First-principles data

Within DFT-PBEsol, CoAuSb4 (space group #10) (remark: without LO-TO splitting) is found to have a highest-frequency Γ mode without LO–TO splitting of 268 cm⁻¹.
A sheet of In2TeSe was studied in DFT-PBEsol (remark: doubtful), where its ionisation energy equals 5.33 eV.
Within DFT-PBEsol, the (010) surface of W3Mo (space group Cmmm) (6.7 Å film) is found to have a specific surface energy of 3.55 J m-2.
Ta2NbSi6 (space group C222) was studied in DFT-PBEsol, where its lattice parameter a equals 4.765 Å, its b-axis lattice constant equals 8.256 Å, its c-axis lattice parameter equals 6.560 Å, its density ρ equals 8.022 g/cm³, its average nearest-neighbor distance equals 2.566 Å and its shortest nearest-neighbor distance equals 2.550 Å.